Relaxed structures from a DFT study of interstitial O near the interface of amorphous HfO2 on monolayer MoS2

They can include metastable forms and reference structures, such as a clean host or a free molecule. Learned potentials proposed many of the starting structures, and made any amorphous part.

A periodic cell (H8Hf46Mo16O97S32), relaxed in HSE06+D3(BJ):
199
Lattice="12.6898 0 0 0 10.9897 0 0 0 19.6023" pbc="T T T"
S 7.63 1.397 1.538
S 6.044 4.138 1.545
S 9.24 4.13 1.547
S 12.412 4.129 1.548
S 1.307 6.883 1.534
S 7.632 6.891 1.528
S 10.823 6.877 1.516
S 12.42 9.649 1.516
S 2.896 9.651 1.543
S 9.23 9.663 1.548
S 1.3 1.393 1.557
S 4.457 1.398 1.558
S 10.824 1.404 1.567
S 2.877 4.134 1.572
S 4.452 6.903 1.567
S 6.045 9.65 1.566
Mo 10.835 8.716 3.042
Mo 2.878 0.481 3.099
Mo 6.05 0.486 3.093
Mo 9.219 0.491 3.081
Mo 12.406 0.468 3.088
Mo 1.296 3.219 3.106
Mo 4.469 3.226 3.097
Mo 7.639 3.23 3.072
Mo 10.823 3.236 3.098
Mo 2.882 5.973 3.092
Mo 6.054 5.976 3.075
Mo 9.224 5.977 3.058
Mo 12.409 5.972 3.068
Mo 1.305 8.718 3.062
Mo 4.468 8.728 3.096
Mo 7.635 8.718 3.068
S 1.281 1.378 4.63
S 4.466 1.396 4.637
S 7.633 1.408 4.621
S 10.8 1.39 4.624
S 2.891 4.145 4.64
S 6.064 4.151 4.615
S 9.221 4.159 4.614
S 12.405 4.163 4.627
S 1.298 6.893 4.614
S 4.476 6.889 4.624
S 7.645 6.894 4.602
S 10.807 6.891 4.58
S 2.873 9.629 4.625
S 6.064 9.637 4.631
S 9.24 9.612 4.566
S 12.414 9.608 4.585
H 9.048 10.121 6.677
H 11.299 7.432 6.929
H 9.007 3.414 7.127
O 2.466 2.055 7.215
O 11.864 10.678 7.244
O 12.033 2.586 7.327
O 12.159 7.528 7.347
H 6.286 5.437 7.421
O 9.126 10.798 7.353
Hf 10.699 1.21 7.549
O 6.736 6.289 7.525
O 1.58 4.784 7.619
O 3.612 6.625 7.639
O 5.309 3.899 7.801
O 4.288 9.809 7.802
O 8.94 2.824 7.891
O 1.888 9.795 7.933
O 5.156 1.103 8.23
Hf 3.074 0.534 8.296
Hf 1.012 2.875 8.324
Hf 3.573 4.737 8.294
O 11.009 5.036 8.334
Hf 12.643 9.314 8.372
O 7.56 8.98 8.479
Hf 6.573 2.611 8.649
Hf 0.099 5.848 8.582
Hf 3.243 8.239 8.616
Hf 5.973 10.226 8.794
O 1.289 7.551 9.082
O 7.472 0.683 9.242
Hf 7.196 7.043 9.237
O 1.014 1.136 9.276
O 10.441 0.721 9.444
O 9.101 6.441 9.428
O 10.692 8.847 9.39
Hf 9.092 10.061 9.408
O 5.286 8.048 9.532
O 2.941 3.215 9.589
O 7.487 4.393 9.553
Hf 9.618 4.42 9.594
O 0.523 4.264 9.871
O 3.691 5.542 10.183
O 3.12 0.186 10.292
O 0.396 9.75 10.317
O 5.935 2.554 10.512
O 12.221 6.569 10.472
O 11.086 3.198 10.592
O 3.09 8.354 10.749
O 5.75 10.53 10.717
Hf 10.221 7.36 10.929
O 8.456 8.546 10.853
O 8.526 2.641 11.019
O 6.499 6.216 11.072
Hf 1.136 0.545 11.168
Hf 0.861 8.02 11.175
Hf 10.274 1.575 11.329
Hf 4.631 6.966 11.282
O 8.84 10.938 11.319
Hf 7.046 1.049 11.4
O 10.266 5.357 11.358
Hf 2.985 3.959 11.477
Hf 6.878 4.154 11.557
Hf 12.206 4.677 11.636
Hf 4.002 10.156 11.797
O 1.526 5.342 11.983
O 1.783 2.294 12.098
O 11.641 8.292 12.121
O 12.026 0.769 12.187
O 4.929 4.239 12.299
O 2.012 10.2 12.424
O 5.204 8.592 12.467
O 4.642 1.098 12.613
Hf 8.274 9.303 12.757
O 8.218 4.685 13.043
O 9.292 7.407 12.985
O 1.541 7.857 13.01
O 6.928 2.415 13.051
O 3.784 6.521 13.128
O 7.02 10.821 13.11
O 9.824 1.699 13.314
O 12.306 3.582 13.368
O 9.951 9.85 13.532
O 4.214 0.12 13.62
O 12.202 6.154 13.64
O 2.82 3.995 13.692
Hf 1.812 6.058 13.973
Hf 11.207 0.36 14.136
Hf 1.319 2.598 14.135
Hf 11.069 7.946 14.051
O 6.048 5.968 14.196
Hf 8.567 3.031 14.293
Hf 5.045 7.75 14.323
Hf 5.956 0.924 14.427
Hf 4.667 4.48 14.443
Hf 8.079 6.299 14.402
O 7.204 8.321 14.377
Hf 1.615 9.437 14.367
O 12.27 9.58 14.523
O 1.649 0.517 14.643
O 3.553 9.037 14.875
O 4.822 2.503 15.119
O 10.024 6.185 15.13
Hf 11.592 4.785 15.172
O 12.45 1.776 15.347
O 0.96 4.551 15.306
O 1.343 7.526 15.352
O 7.549 1.765 15.537
O 10.207 3.286 15.472
O 7.828 4.539 15.513
O 3.454 5.833 15.464
O 5.782 10.324 15.694
O 10.213 0.532 15.813
O 9.979 8.71 15.88
O 2.278 2.568 16.087
O 12.012 6.515 16.436
O 5.275 7.811 16.353
O 7.876 6.949 16.477
O 5.305 4.514 16.588
Hf 7.087 8.921 16.581
O 1.66 9.664 16.631
Hf 1.295 0.706 16.7
Hf 3.919 9.497 16.846
Hf 11.251 2.087 17.039
Hf 4.251 2.436 17.081
Hf 10.207 7.114 17.113
O 11.868 4.071 17.155
Hf 0.854 7.714 17.231
O 8.115 10.519 17.208
O 3.356 0.519 17.282
Hf 1.25 3.967 17.276
Hf 7.221 5.08 17.328
O 12.097 0.127 17.411
Hf 3.82 5.972 17.436
Hf 10.293 10.183 17.351
Hf 7.766 1.548 17.516
O 1.663 5.904 17.836
O 3.082 7.902 17.791
O 5.818 1.576 17.921
O 11.664 8.457 17.921
O 0.579 2.202 18.003
O 3.271 3.976 18.027
O 7.834 3.438 18.13
O 9.766 1.287 18.19
O 9.192 5.653 18.218
O 5.671 9.417 18.154
O 9.046 8.509 18.279
O 5.68 6.087 18.517
H 5.859 10.276 18.549
H 9.56 4.864 18.619
H 5.84 6.892 19.015
H 8.947 8.382 19.222

A periodic cell (H8Hf46Mo16O97S32, charge -1, net moment 1 μB), relaxed in HSE06+D3(BJ):
199
Lattice="12.6898 0 0 0 10.9897 0 0 0 19.6023" pbc="T T T"
S 10.742 6.78 1.546
S 12.331 9.538 1.548
S 1.213 1.283 1.569
S 4.376 1.286 1.57
S 7.556 1.287 1.56
S 10.738 1.296 1.596
S 2.792 4.026 1.581
S 5.962 4.037 1.556
S 9.161 4.03 1.565
S 12.326 4.027 1.568
S 1.221 6.777 1.56
S 4.367 6.793 1.587
S 7.551 6.79 1.555
S 2.81 9.538 1.565
S 5.964 9.533 1.592
S 9.143 9.555 1.601
Mo 2.794 0.373 3.113
Mo 5.968 0.375 3.11
Mo 9.137 0.388 3.119
Mo 12.325 0.362 3.109
Mo 1.214 3.111 3.118
Mo 4.386 3.118 3.106
Mo 7.556 3.126 3.086
Mo 10.742 3.134 3.119
Mo 2.799 5.861 3.111
Mo 5.971 5.87 3.095
Mo 9.143 5.874 3.081
Mo 12.325 5.866 3.095
Mo 1.22 8.612 3.09
Mo 4.384 8.619 3.12
Mo 7.548 8.61 3.105
Mo 10.751 8.61 3.084
S 1.2 1.273 4.644
S 4.384 1.288 4.647
S 7.542 1.307 4.643
S 5.978 4.041 4.626
S 9.135 4.055 4.63
S 12.328 4.053 4.649
S 1.219 6.782 4.639
S 4.39 6.778 4.649
S 7.56 6.78 4.629
S 10.723 6.779 4.612
S 2.791 9.525 4.644
S 9.151 9.508 4.611
S 12.333 9.509 4.62
S 10.729 1.293 4.651
S 2.809 4.029 4.651
S 5.974 9.531 4.658
H 8.908 10.158 6.716
H 9.017 3.365 7.034
O 2.417 1.908 7.099
H 11.131 7.364 7.073
O 12.055 7.484 7.303
O 11.906 10.647 7.306
H 6.28 5.516 7.431
O 9.118 10.829 7.369
O 12.128 2.51 7.454
O 6.704 6.378 7.548
Hf 10.742 1.173 7.564
O 1.708 4.652 7.628
O 4.37 9.7 7.579
O 5.345 3.899 7.725
O 8.955 2.818 7.829
O 3.682 6.571 7.833
O 1.874 9.708 7.843
Hf 3.111 0.385 8.119
O 10.998 5.024 8.106
O 5.153 1.116 8.176
Hf 1.151 2.763 8.385
Hf 3.663 4.688 8.41
Hf 0.124 5.765 8.422
Hf 12.634 9.2 8.399
O 7.453 9.093 8.494
Hf 6.61 2.645 8.614
Hf 3.263 8.271 8.654
O 1.28 7.456 8.928
Hf 5.815 10.277 8.911
Hf 7.174 7.166 9.245
O 7.401 0.78 9.277
O 9.1 6.505 9.32
O 1.345 0.987 9.367
Hf 9.649 4.494 9.425
O 10.637 8.917 9.37
Hf 9.008 10.13 9.423
O 10.417 0.736 9.454
O 3.074 2.979 9.541
O 7.56 4.393 9.473
O 5.253 8.062 9.617
O 0.521 4.236 9.79
O 3.693 10.529 9.914
O 12.091 6.55 10.212
O 0.465 9.587 10.327
O 3.966 5.148 10.362
O 5.876 2.772 10.476
O 11.027 3.21 10.454
O 2.988 7.947 10.717
O 8.447 8.574 10.825
Hf 10.201 7.39 10.858
O 6.089 10.38 10.898
O 8.471 2.68 11.062
O 6.575 6.259 11.07
Hf 0.914 7.699 11.133
Hf 1.04 0.367 11.222
O 8.807 0.022 11.334
Hf 10.217 1.641 11.308
O 10.228 5.364 11.273
Hf 4.58 6.837 11.301
Hf 6.977 1.151 11.453
Hf 3.72 3.147 11.452
Hf 7.044 4.269 11.547
Hf 12.201 4.69 11.492
O 1.262 5.746 11.896
Hf 4.23 10.271 11.863
O 4.708 1.338 11.987
O 1.968 2.074 12.047
O 11.992 0.762 12.123
O 11.656 8.162 12.072
O 2.22 10.248 12.346
O 5.223 4.252 12.477
O 5.174 8.564 12.479
Hf 8.24 9.368 12.72
O 9.255 7.462 12.987
O 1.548 7.97 13.007
O 6.985 2.428 13.135
O 8.287 4.75 13.107
O 12.445 3.599 13.174
O 3.818 6.507 13.205
O 7.062 10.908 13.204
O 9.883 1.798 13.313
O 2.898 3.976 13.447
O 9.952 9.897 13.474
O 4.318 0.169 13.714
O 12.196 6.249 13.784
Hf 1.77 6.114 13.882
Hf 1.394 2.632 14.005
Hf 11.054 8.003 13.998
Hf 11.212 0.403 14.118
Hf 8.594 3.084 14.336
O 6.079 6.031 14.308
Hf 5.076 7.796 14.336
Hf 1.666 9.48 14.331
Hf 8.102 6.37 14.449
O 7.21 8.394 14.413
O 12.299 9.631 14.435
Hf 6.006 0.963 14.53
Hf 4.671 4.552 14.454
O 1.666 0.548 14.569
O 3.581 9.063 14.903
O 4.878 2.58 15.126
O 0.986 4.566 15.214
Hf 11.623 4.881 15.227
O 10.045 6.28 15.177
O 12.484 1.829 15.273
O 1.357 7.558 15.344
O 10.268 3.357 15.47
O 3.39 5.782 15.505
O 7.61 1.843 15.634
O 7.89 4.603 15.572
O 10.228 0.581 15.79
O 5.804 10.38 15.767
O 10.018 8.786 15.884
O 2.347 2.619 15.997
O 5.282 7.859 16.387
O 7.898 7.025 16.532
Hf 1.343 0.76 16.624
O 5.339 4.57 16.63
O 12.04 6.5 16.561
Hf 7.103 8.976 16.621
O 1.692 9.716 16.603
Hf 3.929 9.537 16.862
Hf 11.312 2.134 16.993
Hf 4.285 2.486 17.078
Hf 10.242 7.19 17.137
Hf 1.321 4.005 17.198
O 11.944 4.093 17.159
Hf 0.899 7.752 17.22
O 3.383 0.572 17.259
Hf 10.336 10.243 17.337
O 8.14 10.574 17.257
O 12.143 0.186 17.354
Hf 7.243 5.138 17.367
Hf 3.839 6.008 17.439
Hf 7.804 1.611 17.592
O 1.708 5.929 17.829
O 3.083 7.95 17.811
O 5.837 1.618 17.944
O 0.668 2.239 17.938
O 11.714 8.544 17.903
O 3.295 3.994 18.035
O 9.831 1.366 18.177
O 7.83 3.503 18.213
O 9.243 5.702 18.229
O 5.683 9.467 18.195
O 9.116 8.579 18.314
O 5.699 6.159 18.549
H 9.621 4.909 18.613
H 5.866 10.341 18.559
H 5.848 6.997 18.992
H 9.049 8.519 19.267

A periodic cell (H8Hf46Mo16O97S32, charge -2), relaxed in HSE06+D3(BJ):
199
Lattice="12.6898 0 0 0 10.9897 0 0 0 19.6023" pbc="T T T"
S 1.21 1.165 1.576
S 4.373 1.165 1.573
S 7.556 1.171 1.565
S 10.736 1.177 1.6
S 2.787 3.909 1.585
S 5.959 3.922 1.558
S 9.158 3.921 1.569
S 12.326 3.915 1.572
S 1.218 6.665 1.57
S 4.362 6.672 1.592
S 7.551 6.674 1.567
S 10.741 6.67 1.56
S 2.805 9.419 1.574
S 5.963 9.406 1.594
S 9.141 9.431 1.625
S 12.326 9.42 1.562
Mo 12.322 0.246 3.117
Mo 2.791 0.254 3.12
Mo 5.967 0.254 3.111
Mo 9.135 0.274 3.127
Mo 1.211 2.994 3.124
Mo 4.384 3 3.108
Mo 7.553 3.011 3.09
Mo 10.739 3.019 3.12
Mo 2.795 5.744 3.117
Mo 5.968 5.751 3.101
Mo 9.142 5.759 3.093
Mo 12.323 5.753 3.104
Mo 1.217 8.497 3.103
Mo 4.381 8.499 3.126
Mo 7.543 8.49 3.12
Mo 10.751 8.494 3.105
S 4.385 1.169 4.649
S 7.538 1.192 4.647
S 5.973 3.921 4.633
S 9.134 3.936 4.635
S 1.216 6.667 4.65
S 7.555 6.659 4.642
S 10.724 6.66 4.63
S 9.146 9.395 4.627
S 12.333 9.401 4.638
S 1.197 1.155 4.652
S 10.728 1.185 4.654
S 2.809 3.912 4.654
S 12.324 3.938 4.651
S 4.387 6.658 4.654
S 2.792 9.406 4.654
S 5.968 9.414 4.666
H 8.999 10.117 6.704
O 2.467 1.918 7.005
H 9.062 3.389 7.132
H 11.08 7.486 7.147
O 12.019 7.56 7.325
O 11.936 10.669 7.29
O 12.126 2.525 7.369
O 9.167 10.797 7.358
O 1.685 4.747 7.513
H 6.373 5.438 7.543
O 4.423 9.739 7.495
Hf 10.758 1.179 7.583
O 6.764 6.322 7.626
O 3.68 6.683 7.746
O 5.379 3.909 7.798
O 1.899 9.762 7.791
O 9.001 2.812 7.904
Hf 3.144 0.415 8.072
O 5.151 1.126 8.237
Hf 1.183 2.831 8.25
O 10.977 5.03 8.189
Hf 3.684 4.804 8.331
Hf 0.102 5.822 8.411
O 7.49 9.054 8.51
Hf 12.669 9.278 8.459
Hf 3.256 8.356 8.637
Hf 6.6 2.594 8.732
O 1.254 7.544 8.908
Hf 5.842 10.255 8.905
O 7.459 0.73 9.253
O 1.398 1.057 9.286
Hf 7.198 7.149 9.321
O 2.975 3.185 9.398
O 9.101 6.437 9.442
O 10.685 8.89 9.41
Hf 9.04 10.1 9.424
O 10.474 0.698 9.462
Hf 9.664 4.435 9.536
O 7.536 4.34 9.586
O 5.289 8.072 9.611
O 0.549 4.275 9.691
O 3.77 10.33 9.789
O 3.93 5.266 10.291
O 12.157 6.547 10.258
O 0.568 9.72 10.367
O 11.115 3.148 10.461
O 5.907 2.588 10.605
O 2.954 7.95 10.679
O 8.479 8.557 10.844
Hf 10.257 7.347 10.906
O 6.094 10.461 10.913
O 8.553 2.652 11.093
O 6.535 6.249 11.128
Hf 0.914 7.79 11.146
Hf 1.254 0.635 11.235
O 3.266 1.374 11.333
Hf 10.306 1.594 11.324
O 10.368 5.315 11.329
Hf 4.564 6.927 11.283
O 8.875 10.978 11.325
Hf 3.338 3.355 11.383
Hf 12.339 4.594 11.486
Hf 7.088 1.114 11.586
Hf 6.966 4.217 11.608
Hf 4.188 10.473 11.776
O 1.313 2.731 11.938
O 1.293 5.752 11.95
O 11.694 8.197 12.094
O 12.095 0.822 12.189
O 5.072 4.173 12.428
O 2.242 10.315 12.419
O 5.061 8.682 12.471
Hf 8.343 9.384 12.747
O 5.141 0.806 12.882
O 9.319 7.484 13.01
O 1.578 8.029 13.02
O 8.308 4.817 13.081
O 7.048 2.56 13.155
O 3.828 6.534 13.196
O 9.94 1.833 13.329
O 7.461 0.027 13.405
O 12.216 3.838 13.437
O 2.828 4.032 13.525
O 10.07 9.926 13.456
Hf 1.784 6.199 13.932
O 12.301 6.421 13.938
Hf 11.105 8.065 14.041
Hf 11.268 0.445 14.13
Hf 1.249 2.819 14.073
Hf 8.686 3.169 14.314
O 6.077 6.058 14.254
Hf 5.061 7.854 14.287
Hf 1.694 9.574 14.316
Hf 4.66 4.573 14.415
Hf 8.106 6.413 14.43
O 7.205 8.421 14.363
O 1.713 0.699 14.54
O 12.346 9.686 14.525
Hf 6.129 1.046 14.555
O 3.633 9.251 14.837
O 4.882 2.598 15.137
O 10.059 6.342 15.203
O 12.498 1.901 15.342
O 1.004 4.649 15.298
Hf 11.632 4.955 15.255
O 1.47 7.659 15.391
O 3.419 5.836 15.501
O 7.679 1.972 15.633
O 10.273 3.411 15.562
O 7.924 4.678 15.561
O 5.767 10.434 15.694
O 10.269 0.65 15.804
O 10.02 8.851 15.885
O 2.353 2.718 16.058
O 5.265 7.929 16.345
O 7.884 7.101 16.518
Hf 1.367 0.861 16.633
O 5.364 4.617 16.626
O 12.072 6.601 16.614
Hf 7.103 9.048 16.567
O 1.73 9.824 16.6
Hf 3.939 9.629 16.83
Hf 11.325 2.211 17.043
Hf 4.309 2.572 17.084
Hf 10.259 7.274 17.15
O 11.96 4.172 17.21
Hf 0.927 7.848 17.235
O 8.133 10.651 17.19
O 3.412 0.658 17.264
Hf 1.342 4.087 17.27
Hf 7.256 5.207 17.346
Hf 10.359 10.318 17.336
O 12.168 0.268 17.387
Hf 3.864 6.1 17.425
Hf 7.841 1.692 17.582
O 3.115 8.046 17.816
O 5.873 1.673 17.923
O 1.742 6.029 17.854
O 11.716 8.652 17.915
O 0.692 2.309 17.994
O 3.335 4.093 18.065
O 5.708 9.562 18.149
O 9.837 1.405 18.212
O 7.851 3.58 18.216
O 9.245 5.79 18.236
O 9.114 8.671 18.302
O 5.726 6.255 18.53
H 5.899 10.449 18.481
H 9.627 4.989 18.598
H 5.881 7.112 18.934
H 9.042 8.622 19.257

A periodic cell (H8Hf46Mo16O97S32, charge +2), relaxed in HSE06+D3(BJ):
199
Lattice="12.6898 0 0 0 10.9897 0 0 0 19.6023" pbc="T T T"
S 7.63 1.319 1.544
S 9.236 4.058 1.546
S 7.632 6.812 1.539
S 10.827 6.802 1.529
S 12.426 9.557 1.533
S 1.305 1.309 1.563
S 4.459 1.314 1.571
S 10.825 1.322 1.565
S 2.882 4.053 1.591
S 6.043 4.065 1.551
S 12.418 4.052 1.555
S 1.313 6.8 1.564
S 4.452 6.816 1.591
S 2.895 9.56 1.573
S 6.044 9.559 1.579
S 9.233 9.578 1.565
Mo 2.877 0.399 3.114
Mo 6.053 0.402 3.096
Mo 9.22 0.414 3.077
Mo 12.406 0.387 3.087
Mo 1.297 3.132 3.114
Mo 4.474 3.143 3.105
Mo 7.638 3.155 3.067
Mo 10.821 3.158 3.088
Mo 2.886 5.887 3.116
Mo 6.059 5.897 3.086
Mo 9.225 5.901 3.059
Mo 12.404 5.889 3.079
Mo 1.304 8.631 3.088
Mo 4.469 8.641 3.116
Mo 7.635 8.639 3.079
Mo 10.837 8.637 3.055
S 1.282 1.297 4.622
S 4.474 1.313 4.636
S 7.64 1.331 4.613
S 10.801 1.316 4.606
S 2.893 4.05 4.641
S 6.074 4.068 4.614
S 9.223 4.08 4.603
S 12.396 4.074 4.619
S 1.294 6.801 4.625
S 4.487 6.802 4.637
S 7.652 6.813 4.607
S 10.805 6.81 4.586
S 2.878 9.546 4.635
S 9.241 9.542 4.569
S 12.406 9.537 4.592
S 6.071 9.558 4.636
H 9.091 10.082 6.697
O 2.395 1.905 7.075
H 9.089 3.384 7.087
H 11.215 7.394 7.12
O 12.079 2.54 7.196
O 11.907 10.62 7.226
O 9.167 10.805 7.321
H 6.335 5.47 7.406
O 12.14 7.494 7.359
Hf 10.76 1.165 7.545
O 6.734 6.35 7.489
O 1.616 4.754 7.575
O 3.628 6.65 7.604
O 5.362 3.915 7.73
O 9.006 2.796 7.849
O 4.314 9.82 7.823
O 1.916 9.781 7.962
O 5.187 1.118 8.216
Hf 1.051 2.826 8.224
Hf 3.103 0.525 8.309
Hf 3.645 4.762 8.251
O 11.108 4.965 8.273
Hf 12.672 9.274 8.418
O 7.568 9.014 8.466
Hf 6.635 2.614 8.595
Hf 0.156 5.827 8.554
Hf 3.267 8.241 8.643
Hf 5.987 10.25 8.84
O 1.309 7.513 9.049
O 7.519 0.696 9.218
Hf 7.231 7.068 9.219
O 1.02 1.14 9.277
O 9.162 6.473 9.342
O 10.501 0.73 9.437
O 2.945 3.143 9.371
O 10.709 8.873 9.384
Hf 9.108 10.089 9.403
O 7.574 4.432 9.453
Hf 9.671 4.434 9.527
O 5.303 8.074 9.562
O 0.699 4.253 9.958
O 3.71 5.479 10.163
O 3.145 0.167 10.304
O 12.156 6.544 10.389
O 0.456 9.669 10.358
O 6.088 2.614 10.454
O 11.164 3.234 10.55
O 3.069 8.245 10.763
O 8.456 8.573 10.832
O 5.783 10.628 10.764
Hf 10.208 7.386 10.912
O 8.625 2.719 10.99
O 6.541 6.211 11.032
Hf 1.139 0.485 11.171
Hf 2.572 3.964 11.22
Hf 0.882 7.875 11.195
Hf 10.345 1.608 11.315
O 10.206 5.363 11.336
Hf 4.634 6.931 11.3
O 8.895 10.977 11.299
Hf 7.129 1.091 11.402
Hf 7.059 4.184 11.489
Hf 12.135 4.727 11.662
Hf 4.036 10.179 11.843
O 1.409 5.596 11.931
O 4.351 3.25 12.009
O 1.658 2.309 12.068
O 11.643 8.247 12.106
O 12.027 0.745 12.184
O 5.11 4.396 12.376
O 5.249 8.585 12.451
O 2.085 10.278 12.488
Hf 8.265 9.328 12.759
O 6.928 2.449 12.995
O 9.272 7.432 12.989
O 1.517 7.939 13.046
O 4.521 0.55 13.098
O 8.244 4.721 13.073
O 3.778 6.572 13.159
O 7.134 10.906 13.152
O 9.837 1.752 13.289
O 12.298 3.643 13.368
O 9.956 9.868 13.518
O 2.712 4.151 13.639
O 12.168 6.195 13.674
Hf 1.768 6.122 13.987
Hf 11.05 7.994 14.046
Hf 11.187 0.397 14.137
Hf 1.326 2.659 14.141
O 6.018 5.996 14.248
Hf 8.559 3.053 14.304
Hf 5.04 7.801 14.326
Hf 5.901 0.938 14.415
Hf 8.061 6.332 14.425
O 7.197 8.364 14.396
Hf 1.61 9.505 14.385
Hf 4.591 4.538 14.493
O 12.26 9.633 14.523
O 1.705 0.589 14.668
O 3.563 9.125 14.839
O 4.804 2.563 15.134
Hf 11.567 4.838 15.206
O 10.006 6.247 15.16
O 12.456 1.816 15.347
O 0.923 4.606 15.338
O 1.335 7.581 15.384
O 7.527 1.84 15.541
O 10.2 3.321 15.48
O 7.835 4.582 15.542
O 3.399 5.871 15.513
O 5.727 10.366 15.662
O 10.195 0.588 15.816
O 9.97 8.768 15.893
O 2.281 2.65 16.1
O 5.251 7.871 16.369
O 11.996 6.557 16.482
O 7.849 7.003 16.502
O 5.276 4.566 16.622
Hf 7.07 8.974 16.573
O 1.658 9.722 16.643
Hf 1.296 0.766 16.708
Hf 3.894 9.548 16.841
Hf 11.244 2.129 17.038
Hf 4.244 2.491 17.1
Hf 10.186 7.17 17.126
O 11.844 4.11 17.19
O 8.091 10.58 17.193
O 3.35 0.578 17.301
Hf 1.233 4.026 17.297
Hf 7.198 5.13 17.338
Hf 0.835 7.765 17.252
Hf 10.277 10.236 17.35
O 12.085 0.176 17.417
Hf 7.757 1.611 17.502
Hf 3.794 6.024 17.47
O 3.069 7.959 17.825
O 5.813 1.609 17.943
O 1.641 5.959 17.89
O 0.581 2.251 18.022
O 11.64 8.511 17.958
O 3.256 4.024 18.077
O 5.65 9.534 18.149
O 9.753 1.34 18.207
O 7.798 3.494 18.177
O 9.179 5.709 18.253
O 9.009 8.571 18.284
H 5.824 10.441 18.436
H 9.564 4.884 18.558
O 5.668 6.177 18.552
H 5.832 7.065 18.88
H 8.906 8.41 19.22
